## ordered CuGa$_{0.5}$Al$_{0.5}$O$_2$ in P$\bar{3}$m1, trigonal
r²SCAN results
m*$_{DOS}$ (electrons): 0.59 m₀
effective density of states at the conduction band edge at 300 K: 1.1e+19 cm^-3
energy separation to the next conduction band: 1.60 eV
hole effective mass: 3.2 m₀
effective hole mass for density of states calculations: 23 m₀
effective DOS N$_v$ (T = 300 K): 2.8e+21 cm^-3

## FeRhGe in P4/nmm
r²SCAN results
rigidity modulus: 63.2 GPa
tensile modulus: 171 GPa
Poisson's ratio: 0.35
crystallographic density D$_x$: 9.43 g/cm^3
bulk modulus: 188 GPa
A$_U$: 2.8

## Mg$_8$PdPt$_2$ in Immm, orthorhombic
r²SCAN results
reflectance at a wavelength of 450 nm: 58 %
reflectance at a wavelength of 550 nm: 60 %
reflectance at a wavelength of 633 nm: 76 %
reflectance at a wavelength of 650 nm: 78 %

## CrMnSb2 in P-3m1
r²SCAN results
avg. Im ε$_{inter}$ for λ from 800 to 2500 nm: 22